Simulation summary

- Ta3Cr (Immm): r²SCAN permittivity at 633 nm (ε1) 0.89, permittivity at 633 nm (ε2) 21
- W7Mo5 (Cmmm): r²SCAN permittivity at 633 nm (ε1) 4.9, permittivity at 633 nm (ε2) 30
- Ba11Sb10 (Immm): r2SCAN+rVV10 permittivity at 633 nm (ε1) 12, permittivity at 633 nm (ε2) 11
- YRh2IrGa4 (R-3m): r²SCAN permittivity at 633 nm (ε1) 2.1, permittivity at 633 nm (ε2) 16
- YScCu2 (P4/mmm): r²SCAN permittivity at 633 nm (ε1) -2.7, permittivity at 633 nm (ε2) 7.3
- Y2RhPtGa4 (Amm2): r²SCAN permittivity at 633 nm (ε1) -0.83, permittivity at 633 nm (ε2) 21
- Y4Sb3Te (Pmmm): r2SCAN+rVV10 permittivity at 633 nm (ε1) 9.8, permittivity at 633 nm (ε2) 7.8
- BaAu10In (Pmmm): r²SCAN permittivity at 633 nm (ε1) -7.4, permittivity at 633 nm (ε2) 13